Calculated properties

Task: estimate the DFT-r2SCAN result for an In atom (with a share of the trapped electrons; neighbours O at 2.14, 2.16, 2.28 and 2.58 Å; nearest metal Zn at 2.55 Å; 3.28 Å from the defect) at interstitial H (charge -1; as a hydroxyl; nearest metals Zn at 2.5 Å, Ga at 2.6 Å, Ga at 2.6 Å, Zn at 2.7 Å and In at 3.0 Å) in amorphous InGaZnO4 (remark: not checked against measurements; a learned potential made the glass; it may ionize in a larger cell; metals trap two of the electrons, and in HSE06 such forms are almost never as stable as charge +1; includes a lasting rearrangement of the glass; without the cell's charged background, about 0.2 eV higher per unit of positive charge; with the core hole its sign may differ).
Answer: initial-state In 1s binding-energy shift (relative to its element's mean in the defect-free film) -0.01 eV and initial-state In 1s binding-energy shift (relative to the same atom without the defect) 0.14 eV